DFT results

Sr2GaRuO6 (space group C2/m) was studied in r2SCAN meta-GGA, where its energy above hull equals 0.0 meV/atom, its cohesive energy equals 5.27 eV/atom and its density equals 6.18 g/cm³.
Br₆Fr₂NaNd (space group Fm3̄m) was studied in r2SCAN+rVV10 shifted to the HSE06 gap, where its onset of direct absorption at 10 per μm equals 5.59 eV, its direct absorption at 589 nm equals 0.00 per μm and its efficiency of an ideal solar cell 0.5 μm thick by direct absorption equals 0.0 %.